Computed values

Calculations on a single Pd adatom at a type-A step edge (square microfacet) of Os(0001) with transition-state theory on RPBE with r2SCAN+rVV10's prefactor (remark: the same calculation in r2SCAN+rVV10 missed its lab check on barriers) yield a hop frequency per pathway for crossing the descending step at 25 °C of 93000 s⁻¹, a hop frequency per pathway for crossing the descending step at 100 °C of 2.8e+06 s⁻¹, a hop frequency per pathway for crossing the descending step at 250 °C of 1.3e+08 s⁻¹ and a hop frequency per pathway for crossing the descending step at 400 °C of 1.2e+09 s⁻¹.